Simulation summary

InI3O9 (space group P63)
functional: DFT (r2SCAN)
vibrational Helmholtz energy A_vib at 50 K: 63 meV per atom
vibrational Helmholtz energy A_vib at 100 K: 60 meV per atom
vibrational Helmholtz energy A_vib at 200 K: 46 meV per atom
vibrational Helmholtz energy A_vib at 298 K: 24 meV per atom
vibrational Helmholtz energy A_vib at 600 K: -79 meV per atom
vibrational Helmholtz energy A_vib at 1000 K: -271 meV per atom

WZn3N4 (space group I-42m)
functional: DFT (r2SCAN)
vibrational Helmholtz energy A_vib at 50 K: 68 meV per atom
vibrational Helmholtz energy A_vib at 100 K: 66 meV per atom
vibrational Helmholtz energy A_vib at 200 K: 56 meV per atom
vibrational Helmholtz energy A_vib at 298 K: 39 meV per atom
vibrational Helmholtz energy A_vib at 600 K: -51 meV per atom
vibrational Helmholtz energy A_vib at 1000 K: -224 meV per atom